DFT results

Formula, Symmetry, Case, Method, Remark, ΔE_sub [eV]
orthorhombic InS (indium sulfide), Pnnm, "zirconium-for-indium substitution, substitution level 1/16", PET-MAD-S 1.6+D3(BJ) (machine-learned potential), -, -1.41
L12 FePt3, -, "arsenic-for-platinum substitution, substitution level 1/24", r²SCAN+rVV10, not the ground state; doubtful: it includes the strain energy of another functional's geometry, 0.78